DFT results

Q: What does DFT (PBEsol) give for SnCSi (11-20) (P3m1) (thickness t = 5.5 Å)?
A: The E_surf is 1.36 J m-2.

Task: estimate the PET-OMAD-S (machine-learned potential) result for AuAl (010) (P2₁/m) (thickness t = 7.0 Å).
Answer: E_surf 1.23 J m-2

Q: What does MACE-MPA-0 (machine-learned potential) give for zinc metastannate (100) (C2/m) (thickness t = 6.3 Å)?
A: The E_surf is 0.64 J m-2.

Q: What does DFT (PBEsol) give for germanium diselenide (100) (Fdd2) (thickness t = 12.7 Å) (remark: doubtful: it includes the strain energy of another functional's geometry)?
A: The E_surf is 0.31 J m-2.

Task: estimate the MACE-MPA-0 (machine-learned potential) result for SrCu₂O₃ (100) (Cmmm) (thickness t = 5.9 Å).
Answer: E_surf 0.78 J m-2

Q: What does SevenNet-0 (machine-learned potential) give for Be₃ZnO₄ (110) (Amm2) (thickness t = 3.9 Å)?
A: The E_surf is 0.98 J m-2.

Task: estimate the PET-OMat-S (machine-learned potential) result for WTa₃O₈ (010) (Cmmm) (thickness t = 10.6 Å).
Answer: E_surf 1.21 J m-2

Task: estimate the MACE-MPA-0 (machine-learned potential) result for MoCoSi (100) (Pnma) (thickness t = 6.0 Å).
Answer: E_surf 3.19 J m-2

Q: What does DFT (PBEsol) give for the (110) surface of WMoN2 (Pmm2) (5.0 Å film)?
A: The E_surf is 2.12 J m-2.

Q: What does DFT (PBEsol) give for CoPd (11-20) (P-6m2) (thickness t = 7.9 Å)?
A: The E_surf is 2.09 J m-2.

Q: What does DFT (r2SCAN) give for CsCl-type LiPb (110) (thickness t = 12.6 Å) (remark: doubtful: it includes the strain energy of another functional's geometry)?
A: The E_surf is 0.48 J m-2.

Q: What does DFT (r2SCAN) give for fcc ruthenium (111) (thickness t = 6.5 Å)?
A: The E_surf is 2.41 J m-2.

Task: estimate the MACE-MPA-0 (machine-learned potential) result for K₄ZnPAs (11-20) (R3m) (thickness t = 14.1 Å).
Answer: E_surf 0.28 J m-2

Task: estimate the DFT (PBE) result for boron nitride (110) (F-43m) (thickness t = 12.8 Å).
Answer: E_surf 2.78 J m-2

Q: What does DFT (PBE) give for the (11-20) surface of ScAlN2 (R-3m) (9.2 Å film)?
A: The E_surf is 2.50 J m-2.

Task: estimate the PET-OMat-S (machine-learned potential) result for calcium molybdate (001) (I4₁/a) (thickness t = 11.1 Å).
Answer: E_surf 0.38 J m-2